When the (2-10) surface of Ni2Pd13 in P-1 is calculated with r2SCAN meta-GGA, the surface energy is 1.54 J m⁻².

We ran r2SCAN meta-GGA on FePdSi(111) surface in Pnma, No. 62 and found that its surface energy is 1.62 J m⁻².

We ran r2SCAN meta-GGA on Mn$_2$Al$_5$(20$\bar{2}$1) surface in P6$_3$/mmc, No. 194 and found that its surface energy is 1.58 J m⁻².

When MnFe$_2$B$_2$(041) surface in Cmmm, No. 65 is calculated with r2SCAN meta-GGA, the surface energy is 2.70 J m⁻².

When Li2HgSnTe4(230) in #31 is calculated with r2SCAN+rVV10, the surface energy is 0.28 J m⁻².

When the (110) surface of lithium iron(III) pyrophosphate (LiFeP$_2$O$_7$) in C2, No. 5 is calculated with r2SCAN+U (remark: may be polar), the surface energy is 1.04 J m⁻².

When Tl2BaGeTe4(210) in #114 is calculated with r2SCAN meta-GGA (remark: perhaps lowered by a distortion), the surface energy is 0.22 J m⁻².

We ran r2SCAN meta-GGA on LaFe$_4$Al$_8$(10$\bar{1}$) surface in P1, No. 1 and found that its surface energy is 1.42 J m⁻².

When the (100) surface of orthorhombic MnCoSi in Pnma is calculated with r2SCAN meta-GGA, the surface energy is 2.19 J m⁻².

When Sc$_5$Hf$_3$Ni$_8$(211) surface in Pm$\bar{3}$m, No. 221 (non-spin-polarized) is calculated with DFT (PBEsol), the surface energy is 1.78 J m⁻².

We ran r2SCAN meta-GGA on RuCuZn$_2$(001) surface in Cmcm, No. 63 and found that its surface energy is 1.73 J m⁻².

We ran r2SCAN meta-GGA on MgNb$_2$N$_4$(311) surface in Fd$\bar{3}$m, No. 227 and found that its surface energy is 1.54 J m⁻².

When B20 cobalt monosilicide(110) surface (non-spin-polarized) is calculated with r2SCAN meta-GGA, the surface energy is 2.17 J m⁻².

We ran r2SCAN meta-GGA on Sr$_4$Be$_3$Si$_{20}$(111) surface in Pm$\bar{3}$n, No. 223 (another termination) and found that its surface energy is 0.99 J m⁻².

We ran DFT (PBEsol) on Pd$_3$TiS$_4$(221) surface in Pm$\bar{3}$n, No. 223 (remark: perhaps lowered by a distortion) and found that its surface energy is 0.19 J m⁻².

We ran r2SCAN meta-GGA on cubic perovskite cesium magnesium fluoride(211) surface and found that its surface energy is 0.38 J m⁻².

When the (331) surface of Hf2MnIr in Fm-3m (no spin) is calculated with r2SCAN meta-GGA, the surface energy is 2.78 J m⁻².

We ran r2SCAN+rVV10 on In$_2$Sb$_2$Te$_3$(0001) surface in R$\bar{3}$m, No. 166 and found that its surface energy is 0.23 J m⁻².

When the RbLi(NO3)2 (100) surface in No. 113 is calculated with r2SCAN meta-GGA, the surface energy is 0.06 J m⁻².

When Ni$_4$Si$_3$(310) surface in I$\bar{4}$3d, No. 220 (non-spin-polarized) is calculated with r2SCAN meta-GGA, the surface energy is 1.00 J m⁻².

We ran r2SCAN+rVV10 on CuSnCl$_3$(10$\bar{1}$4) surface in R$\bar{3}$c, No. 167 and found that its surface energy is 0.22 J m⁻².

When CrTh$_2$N$_4$(114) surface in I4/mmm, No. 139 is calculated with r2SCAN meta-GGA, the surface energy is 1.34 J m⁻².

When Y$_3$TiPd$_4$Sb$_4$(210) surface in P$\bar{4}$3m, No. 215 is calculated with r2SCAN meta-GGA, the surface energy is 1.12 J m⁻².

We ran r2SCAN+rVV10 on C$_5$H$_5$N$_3$S$_3$(11$\bar{1}$) surface in C2/c, No. 15 and found that its surface energy is 0.23 J m⁻².

We ran r2SCAN+rVV10 on the (401) surface of As2Se3 in C2/m and found that its surface energy is 0.22 J m⁻².

When manganese orthosilicate olivine(100) surface is calculated with r2SCAN meta-GGA, the surface energy is 0.77 J m⁻².

We ran r2SCAN meta-GGA on the (102) surface of Sr2Al2SiO7 in P21 and found that its surface energy is 1.25 J m⁻².

We ran r2SCAN meta-GGA on the (321) surface of MnPdGa4 in I4/mmm and found that its surface energy is 1.04 J m⁻².

We ran r2SCAN+rVV10 on BaSr$_3$Ag$_4$Bi$_4$(100) surface in C2/m, No. 12 and found that its surface energy is 0.82 J m⁻².

When Cr$_4$CH$_2$(130) surface in Pbam, No. 55 is calculated with r2SCAN meta-GGA, the surface energy is 1.63 J m⁻².

We ran r2SCAN meta-GGA on YThCrCoSi$_4$(100) surface in Pmmn, No. 59 and found that its surface energy is 1.75 J m⁻².

When the (0001) surface of Zr2SBr2 in R-3m is calculated with r2SCAN+D4, the surface energy is 0.10 J m⁻².